First-principles data

PbSrZr2O6 [Amm2] by HSE06@PBE -> theoretical smallest direct gap 5.093 eV
C4Si3Sn [#215] by GFN1-xTB (tight binding) -> theoretical smallest direct gap 2.104 eV
KLi2NaSe2 [#99], -2% biaxial strain in the (001) plane by GW (G0W0 from PBE) -> theoretical smallest direct gap 3.622 eV
Cd10SSe9 [#8] by HSE06@PBE -> theoretical smallest direct gap 1.420 eV